Calculated properties

| Formula | System | Functional | Remark | Result |
|---|---|---|---|---|
| 180° polarization domain wall on the (110) plane of orthorhombic ZrO2 (space group No. 29, Pca2_1) | a twin that exchanges a and b, by the operation (b,a,-c) | r²SCAN+rVV10 | not checked against measurements | wall energy 497.6 mJ/m²; barrier for the whole wall to move one step (with oxygen staying in its cation tetrahedron) 37.8 mJ/m²; change in polarization across the wall (with oxygen staying in its cation tetrahedron) 107.4 μC/cm²; expansion across the wall 5 pm |
| the 180° domain wall on (010) in polar orthorhombic (Pca21) HfO2 | with the tetragonal pattern reversed and the polar layers in register, which is locally Pbca, strained across the polar axis by 0% along a and +1.5% along b | HSE06 on r²SCAN+rVV10 geometries | not checked against measurements | wall energy -6.8 mJ/m² |